According to DFT-r2SCAN, interstitial H near the interface of Al2O3 on As-terminated In0.5Ga0.5As(001) (In0.5Ga0.5As side, 1.6 Å from interface 2, where Al2O3 meets the lower As-terminated (001) surface of In0.5Ga0.5As, binds to 1 As in charge state +1 and to 1 As in charge state -1) (remark: one site in one model; one charge is only metastable; not converged with the cell's size; the same calculation in HSE06 missed its lab check) has an energy of the +1/-1 transition level relative to the valence-band edge of In0.5Ga0.5As of 0.37 eV and an energy of the 0/-1 transition level relative to the valence-band edge of In0.5Ga0.5As of 0.35 eV.